Computed values

Crystal & Space group & Case & Method & Remark & Result \\
\hline
loss of Cl⁻ from HfCl4(C2H4) on gas-phase electron attachment to leave neutral HfCl3(C2H4) & - & - & CCSD(T)//ωB97X-D3(BJ) & not checked against measurements & thermochemical threshold energy at 0 K 0.69 eV \\
hydroxylated α-Al2O3 (0001) facet with bridge-bonded OH at a surface concentration of 15.3/nm² & - & Cl atom (in CH3AlClO3; bonded to Al; accepting an H bond from O) of the adsorbed product of the step O-AlMeCl* + O3 → O-AlCl(OOOMe)* (earlier: AlMe2Cl monomer binds at O-H and loses Me as CH4), coverage 0.73 × 10¹⁴ cm⁻² & r2SCAN ΔSCF on r2SCAN+rVV10 geometries & not checked against measurements; the product may have lower forms & core-level Cl 2p3/2 binding-energy shift (relative to Cl bonded to Al in gaseous AlMe2Cl) -2.92 eV; initial-state part of the Cl 2p3/2 shift (relative to Cl bonded to Al in gaseous AlMe2Cl) -1.85 eV; final-state (screening) part of the Cl 2p3/2 shift (relative to Cl bonded to Al in gaseous AlMe2Cl) -1.07 eV \\
reaction Rh(acac)(cod)* → Rh(acac)* + cod* on Rh(211) precovered with 1.1 acac per nm² & - & 1.78 nm² cell, acac: acetylacetonate, cod: 1,5-cyclooctadiene & rev-vdW-DF2 & this method missed its lab check on clean surfaces' barriers; the barrier may be far too high, as the path may not begin at the reactant's lowest pose; close to its periodic image, so may depend on the cell's size; the clean surface was searched harder than the layer; DFT didn't follow the whole path & energy of the transition state less that on the clean surface, both relative to the gas 0.56 eV \\
Ga atom occupying an Ti site in amorphous TiB2 & - & mean of the per-site values & r2SCAN & not checked against measurements; a learned potential made the glass; some hops end in hardly any well; some hops differ from the host atom's; sites were chosen for an easy hop of the host's atom & activation energy of the vacancy hop relative to Ti's own (barrier difference less binding) -1.33 eV \\
TaC & Fm-3m & Ir diffusion by exchange with a vacancy, substitutional on the C site, paired with V_C & PBEsol on r2SCAN geometries & not checked against measurements; activation energies built on it missed their lab check & migration barrier (in all three dimensions) 2.94 eV; top of the highest hop in which the guest moves (above the lowest guest-vacancy pair) 2.17 eV \\
amorphous In-Ga-Zn-O (In:Ga:Zn = 10:1:1) & - & O atom (of those within 4 Å) whose 1s level changes most at an O vacancy (charge 0) & r2SCAN with a full core hole & such values missed their lab check; a learned potential made the glass; some sites may ionize in a larger cell; some sites aren't minima in HSE06; some sites include a lasting rearrangement of the glass & onset of the O K-edge absorption (where the cross-section reaches 0.25 Mb, with 1 eV broadening, calibrated to ZnO's measured peak, mean over the 8 sites where it's bonded to 4 In) 531.16 eV; centroid of the O K-edge absorption (over 528 to 548 eV, with 1 eV broadening, calibrated to ZnO's measured peak, mean over 26 sites) 538.25 eV; centroid of the O K-edge absorption (over 528 to 548 eV, with 1 eV broadening, calibrated to ZnO's measured peak, lowest of 26 sites) 537.98 eV; centroid of the O K-edge absorption (over 528 to 548 eV, with 1 eV broadening, calibrated to ZnO's measured peak, highest of 26 sites) 538.84 eV; scatter (1σ) of the centroid of the O K-edge absorption (over 26 sites) 0.24 eV; centroid of the O K-edge absorption (over 528 to 548 eV, with 1 eV broadening, calibrated to ZnO's measured peak, mean over the 4 sites where it's bonded to 2 In and 1 Ga) 538.48 eV \\
isolated slab with 6 metal-atom layers built from bulk P42/nmc ZrO2 in the (101) orientation & - & indexed on a 3.6 × 3.6 × 5.2 Å cell, with 2 H2O taken up on each face, doped with 2 N for O and 1 O vacancy per 45 Å² cell, dopants in the middle layers & r2SCAN+rVV10 & not checked against measurements; sensitive to the arrangement of H & magnitude of the change on doping in the vacuum-level step 0.17 eV \\
Si(100)-(2×1), with one H on each dimer atom & - & etch step (*Si)2(*SiH)Si• + COF2(g) → (*Si)2(*SiH)SiF + COF(g) (the dangling bond taking F from COF2), 1.18 nm² cell & r2SCAN+rVV10 & its k-points omit Γ, so the gap may be too wide & computed gap of the thin slab with its surface states (before the step) 1.13 eV; computed gap of the thin slab with its surface states (at the transition state) 0.68 eV; computed gap of the thin slab with its surface states (after the step, with any gaseous product gone) 1.66 eV \\
near-interfacial V_O in an amorphous ZrO2/Al2O3 bilayer, both layers amorphous & - & d = 3.2 Å from interface 1 into a-ZrO2, local coordination 3 × Zr & HSE06 & one site in one model; the glass itself may hold the carrier; a lower structure may be missing; this method missed its lab check; includes rebonding & mass-weighted displacement ΔQ between the charge states (+2/0) 16.4 amu^½ Å \\
wurtzite ZnO & P63mc & In on Zn's site next to N on O's site, charge +1, spin 1/2, about C1 symmetry, nucleus: O with 4 Zn at 1.96 to 2.05 Å, 3.19 Å from the atom with the most spin & DD-PBE0 on HSE06 geometries & - & isotropic ¹⁷O hyperfine coupling a -7.19 MHz; axial ¹⁷O hyperfine coupling b (A∥ = a + 2b) -7.91 MHz; quadrupole coupling eQVzz/h of ¹⁷O -0.87 MHz; net spin on the atom (in its Voronoi cell) 0.044 electrons \\
beta-Ga2O3 & - & Ca–vacancy defect pair (Ca(Ga)–V(O)), CN(O site) = 3 Ga at 1.91 Å on average, CN(Ga site) = 6 O at 2.00 Å on average, total moment 1 μ_B in the 0 charge state and 0 μ_B in the -1 charge state, using the metastable structure of the -1 charge state & r2SCAN & one charge is never the lowest (negative U); the host also self-traps holes; such energies were too low in their lab check & vertical emission energy if radiative (hole capture at charge -1) 1.01 eV \\
intermediate of the gas-phase ligand exchange Ru(acac)2(CO)2 + AlH3 → RuH(acac)(CO)2 + AlH2(acac) & - & singlet, with both the old and the new bonds; acac: acetylacetonate & ωB97X-D3(BJ) & - & Al-O distance (bond that the reaction forms) 1.80 Å; Al-O Mayer bond order (bond that the reaction forms) 0.79 \\
In_i in amorphous NbN & - & largest-void insertion with ionic relaxation, mean of the per-site values & r2SCAN & this method missed its lab check; a learned potential made the glass; other atoms move most in some hops; an estimate, as the glass settled further at some sites; the glass settled further at some sites; single hops understate the barrier to diffusion & solution energy at the easiest hop's saddle (against bulk In) 3.66 eV \\
amorphous In-Ga-O with In:Ga = 1:5 & - & hydroxyl's O at interstitial H (charge -1; with two electrons trapped on metals) & r2SCAN & such values missed their lab check; a learned potential made the glass; some sites may ionize in a larger cell; some sites aren't minima in HSE06; most sites include a lasting rearrangement of the glass; most sites are probably less stable than at charge +1 & size of the quadrupole coupling C_Q of ¹⁷O (mean over the 12 sites where it's bonded to 1 In and 1 Ga) 6.27 MHz; size of the quadrupole coupling C_Q of ¹⁷O (mean over the 3 sites where it's bonded to 1 In and 2 Ga) 6.34 MHz \\
C vacancy with added 4 H near the interface of nitrided SiO2 on the polar faces of 4H-SiC & - & Si-face 4H-SiC(0001)/nitrided SiO2 interface 1, 3.8 Å on the 4H-SiC side & HSE06 & one site in one model; this method missed its lab check & isotropic Si-29 hyperfine coupling of the atom with the most spin (charge state +1) -53.7 MHz \\
zinc-blende ZnS & F-43m & Mo on Zn's site & r2SCAN with HSE06 band edges & a further charge may be stable & highest stable charge 2 e \\
(10-10) face of beta-Si3N4 carrying 4.5 NH2 sites and 4.5 NH sites per nm² & - & band of the Si-N stretch of NH2 bonded to Si (2 modes per cell) at the reacting site after the step N-H* + HfCl4 → N-HfCl3* + HCl, cell covering 1.3 square nanometres & rev-vdW-DF2 & the product may have lower forms & mean length of the stretching bonds 1.743 Å \\
wurtzite GaN & P63mc & Hg on Ga's site, charge 0, spin 1/2, about Cs symmetry, nucleus: Ga with 4 N at 1.93 to 1.94 Å, 1.94 Å from the atom with the most spin, mean of 2 alike & DD-PBE0 on HSE06 geometries & - & quadrupole coupling eQVzz/h of ⁶⁹Ga 11.0 MHz; net spin on the atom (in its Voronoi cell) -0.004 electrons \\
CuAu-I ordered In0.5Ga0.5As & P-4m2 & interstitial S, ordered alloy, lowest-energy configuration along the migration path & PBEsol & a rival form or path lies close; not checked against measurements & lowest principal value of the elastic dipole (positive if it expands the crystal) (charge 0) 2.9 eV; middle principal value of the elastic dipole (positive if it expands the crystal) (charge 0) 5.3 eV; highest principal value of the elastic dipole (positive if it expands the crystal) (charge 0) 15.2 eV \\
P21/c monoclinic phase of Hf0.25Zr0.75O2 with La dopants at 12.5% of cation sites and charge-neutralizing O vacancies at 3.12% of sites & - & no applied stress, one SQS realization with cell contents Zr21Hf7La4O62 & r2SCAN & not checked against measurements & shortest edge of the pseudocubic cell 5.223 Å; middle edge of the pseudocubic cell 5.266 Å; longest edge of the pseudocubic cell 5.375 Å \\
breaking of the Si-O bond of Si(OH)3-OH by the OH⁻ anion in aqueous medium & - & 1 M etchant, 4 more waters treated explicitly, associative channel & r2SCAN-D4/SMD//B3LYP-D4 & this method missed its lab check & Gibbs energy of the reactant complex relative to the separated reactants (25 °C) -15.6 kJ/mol; Gibbs energy of the first transition state relative to the separated reactants (Si-O forms, 25 °C) 35.2 kJ/mol; Gibbs energy of the intermediate relative to the separated reactants (adduct, 25 °C) 11.0 kJ/mol; Gibbs energy of the second transition state relative to the separated reactants (Si-O breaks, 25 °C) 33.1 kJ/mol; Gibbs energy of the product complex relative to the separated reactants (25 °C) -16.0 kJ/mol \\
atomic P adsorbed on Al/Cu-terminated θ-CuAl2(101) & - & - & rev-vdW-DF2 & this method missed its lab check & formation energy (against PH3(g) and H2(g)) -0.80 eV \\
CH3_ad on the CoAl(110) facet terminated by both Al and Co and already bearing CO at a surface density of 6.6 nm⁻² & - & 0.91 nm² of surface per periodic cell & rev-vdW-DF2 & - & shortest bond from adsorbate C to surface Al 2.15 Å; shortest bond from adsorbate C to surface Co 2.22 Å; longest C-H bond length within the adsorbate 1.12 Å \\
amorphous SrTiO3 & - & reaction Ti-O + H2 → Ti-H + H-O of one molecule with one Ti-O bond, at one 1.8 Å bond picked as typical, with the attacked Ti bonded to 4 O, and the leaving O to 1 Ti and 4 Sr at angles of 83°, 86°, 106° and 120° to the bond & r2SCAN+rVV10 & this method missed its lab check on reaction energies; a learned potential made the glass; other bonds change too; the search is unsure in glasses with a metal; reducing the cations instead may be far more favourable; the attacked bond doesn't fully break & reaction energy (from the free gas and the empty glass, negative if favourable) 1.37 eV \\